DFT results

Crystal & Space group & Case & Theory & Remark & Result \\
\hline
AlCuAg₂Se₄ & No. 82 & neutral antisite Se on the Ag sublattice (site 1 of 2), 32-atom supercell & DFT-r2SCAN & - & DOS within ~0.4 eV of EF 0.553 states/eV per atom \\
Rh₂LaSi₂N & No. 139 & N-site F, 1 in every 5 substituted & DFT-PBEsol & - & substitutional energy -0.95 eV \\
Ru₃MoSi₂ & - & (110)-oriented slab, ~8 Å thick, indexed on the ordered crystal's axes & DFT-r2SCAN & - & work function Φ 4.76 eV \\
Ti2CAs & R-3m & V substituting for Ti, 1 in 14 & DFT-PBEsol & - & DOS within ~0.4 eV of EF 0.650 states/eV per atom \\
VTeI & No. 11 & 2D form, 2-layer-thick film & HSEsol & - & calculated energy gap 1.04 eV \\
CuFrAs(010) surface & No. 12 & t_film = 4.1 Å & DFT-PBEsol & - & work function Φ 2.97 eV \\
Rh₂Ti & No. 65 & - & DFT-PBEsol & - & DOS within ~0.2 eV of EF 0.693 states/eV per atom \\
Al₃Ni₂Ta & No. 123 & - & DFT-PBEsol & - & DOS within ~0.4 eV of EF 0.401 states/eV per atom \\
TlCsTe(11-20) surface & No. 156 & t_film = 14.9 Å & DFT (LDA) & doubtful: it includes the strain energy of another functional's geometry & surface energy 0.21 J/m^2 \\
CsCl-type TlLi(110) surface & - & t_film = 21.7 Å & HISS & - & work function Φ 3.61 eV \\
CdAt₂ & No. 166 & 2D form, 1-layer & HSE06+D3 & - & cleavage energy Ecl 0.15 J/m^2 \\
AlY₈ & No. 139 & - & DFT-HSE06 & - & DOS within ~0.2 eV of EF 1.241 states/eV per atom \\
Ru₄VZr₅(101) surface & No. 123 & t_film = 12.7 Å & DFT-PBEsol & - & calculated energy gap 0.00 eV \\
CdBa₂Sb₂ & No. 72 & Cd-site Li, x_Li = 10% & DFT-r2SCAN & - & unit cell dimension a 7.375 Å; b 14.45 Å; unit-cell edge length c 7.167 Å; mean distance between the dopant and its 4 nearest neighbours 2.931 Å; volume change per atom -0.444 % \\
ReSeTe & No. 2 & - & HSE06+D3 & - & calculated energy gap 1.21 eV \\
HgSrAs₂O₇ & No. 2 & Hg-site Ag, 1 in every 4 substituted & DFT-PBEsol & - & net magnetic moment of the simulation cell (spin only) 1 μB; largest atomic spin magnetic moment 0.457 μB \\
BiPt₂Te₃ & No. 164 & neutral antisite Te on the Bi sublattice, 36-atom supercell & r2SCAN-L & - & DOS within ~0.4 eV of EF 0.410 states/eV per atom \\
Cu₂PdSe₄ & No. 74 & neutral vacancy on the Se sublattice (next to 2 Cu and 2 Pd), 28-atom supercell & HLE17 & - & DOS within ~0.4 eV of EF 0.652 states/eV per atom \\
Zn₂Ag₆Au(001) surface & No. 12 & t_film = 9.5 Å & DFT-PBEsol & - & surface energy 1.12 J/m^2 \\
BaCaAs2 & P-6m2 & (11-20) surface, 7.1 Å film & DFT (LDA) & doubtful: the cells may differ in a second way, such as a distortion that only some of them made, so their differences needn't come from the stated change & work function Φ 2.90 eV \\
Co₂P₂O₇ (cobalt pyrophosphate) & No. 14 & neutral vacancy on the O sublattice (site 4 of 4), 44-atom supercell & r2SCAN+rVV10 & not the ground state & net magnetic moment of the simulation cell (spin only) 24 μB; largest atomic spin magnetic moment 2.675 μB \\
SnAg₂STe₂ & No. 36 & - & DFT-r2SCAN & - & median optical transition energy 3.081 eV \\
AuIr₂Ti₂ & No. 127 & Ir-site Pt, 1 in every 12 substituted & DFT-HSE06 & doubtful: it includes the strain energy of another functional's geometry & substitutional energy -0.39 eV \\
NiLa₂S & No. 63 & - & HISS & - & calculated energy gap 0.00 eV \\